Computed values

Co1 Fe1 Pd1 Rh1 in Pmmm, orthorhombic / PET-OMat-S (machine-learned potential) / K0 148 GPa
Mg1 N2 Zr1 in R-3m, rhombohedral / WC / K0 183 GPa
Al1 As2 Ga1 in Pmn2_1, orthorhombic / PET-MAD-S 1.6 (machine-learned potential) / K0 67 GPa
Mn1 Rb1 Sb1 in P4/nmm, tetragonal / PET-OMat-S (machine-learned potential) / K0 17 GPa
body-centered cubic Nb / PBEsol / K0 184 GPa [expt.: bulk modulus = 170.2 GPa (bcc)]
Pd4SiGe3 in I4mm / MACE-MPA-0 (machine-learned potential) / K0 112 GPa
Hf1 N4 Zr3 in Pm-3m, cubic, in the unit cell of HfTi3N4 / PBEsol / K0 528 GPa
C1 Zr1 in P6_3/mmc, hexagonal / r2SCAN / K0 227 GPa [expt.: C1 Zr1 (Fm-3m): bulk modulus = 226 GPa (initial value from lattice parameter compression, shock-based marker pressure scale, high-pressure X-ray diffraction)]